Computed values

When Ir-on-Ir(211) thermal ALD with a CpIr(ethylene)2 half-cycle followed by the NH$_{3}$ half-cycle (doses: 10 Pa for 2 s then 100 Pa for 10 s, with 5 s purges) is calculated with a mean-field microkinetic model on rev-vdW-DF2 (worse than guessing on published processes) (remark: this model missed its lab check; every site acts as a step edge in the model; the precursor already loosens a ligand as it lands; the model has no sink for the precursor's carbon, so any that stays limits growth; no growth of Ir, with solid C favoured; that may be false, as this functional puts deposition too far uphill; not yet steady), the net Ir loading per cycle at T = 200 °C is 0.00 atoms/nm².

We ran a mean-field microkinetic model on r2SCAN+rVV10//rev-vdW-DF2 (worse than guessing on published processes) on two-step thermal ALD of IrSi on the Si termination of IrSi(011) (axis convention b < a < c) with the (C5H5)Ir(CO)2 half-cycle followed by the SiH$_{4}$ half-cycle (doses: 10 Pa for 2 s then 100 Pa for 10 s, with 5 s purges) (remark: this model missed its lab check; growth from the precursor alone may be false; the precursor already loosens a ligand as it lands; the model has no sink for the precursor's carbon, so any that stays limits growth; no growth of IrSi, with solid SiC favoured; that may be false, as this functional puts deposition too far uphill) and found that its net Ir loading per cycle at T = 300 °C is 0.00 atoms/nm² and its net Si loading per cycle at T = 300 °C is 0.0076 atoms/nm².